DFT results

LaAgIn5 (P4/mmm), -2.25% biaxial strain in the (001) plane by PBEsol (remark: doubtful) => density of states N(E) averaged over approximately EF ± 0.2 eV 0.431 states/eV per atom
Sb2O2Se (Immm) by MS2 => density of states N(E) averaged over approximately EF ± 0.2 eV 0.079 states/eV per atom
hcp aluminium (P6_3/mmc), [0001] axis strained uniaxially by -0.8% by PBEsol => density of states N(E) averaged over approximately EF ± 0.2 eV 0.423 states/eV per atom, average Fermi velocity 14.59 10⁵ m/s
FeCo3Au3 (Cm), [100] axis strained uniaxially by -1.5% by r2SCAN => density of states N(E) averaged over approximately EF ± 0.2 eV 0.536 states/eV per atom, spin polarisation of the electronic states near the Fermi level -51.94 %, maximum site-projected spin moment 3.149 μB, energy difference ΔE with respect to the unstrained lattice 0.559 meV atom⁻¹, uniaxial stress σ (positive in tension) -0.950 GPa
SmCo3B2 (P6/mmm), -1.2% uniaxial strain along [0001] by PBEsol => density of states N(E) averaged over approximately EF ± 0.2 eV 1.948 states/eV per atom, spin polarisation of the electronic states near the Fermi level 72.04 %, maximum site-projected spin moment 5.287 μB, energy difference ΔE with respect to the unstrained lattice 0.629 meV atom⁻¹, uniaxial stress σ (positive in tension) -1.152 GPa
TaTi2Cr4Mo (Pmmm) by PBEsol => density of states N(E) averaged over approximately EF ± 0.2 eV 1.144 states/eV per atom, Hill shear modulus 53.20 GPa, polycrystalline Young's modulus (Hill) 147.2 GPa, ν (Hill average) 0.384, aggregate compressional wave velocity VP 5.622 km s⁻¹, transverse acoustic velocity vT in polycrystalline form 2.443 km s⁻¹
Cs2MoBr5I (I4mm), (001) in-plane biaxial strain of -2.25% by OFR2 => density of states N(E) averaged over approximately EF ± 0.2 eV 0.649 states/eV per atom, spin polarisation of the electronic states near the Fermi level 100 %, maximum site-projected spin moment 1.706 μB
Rh4CuAl3 (R-3m) by SG4 => density of states N(E) averaged over approximately EF ± 0.2 eV 0.373 states/eV per atom